formula, space group, case, functional, result
NbWSi4(100), "C2/m, No. 12", d_slab = 4.0 Å, PET-MAD-S 1.6 (machine-learned potential), specific surface energy 1.93 J m⁻²
ordered Si2.5Ge0.5C2, "Cm, No. 8", "neutral Si vacancy (site 4 of 5), 30-atom supercell, referenced to the pure elements", PET-OMat-S (machine-learned potential), energy of formation 4.47 eV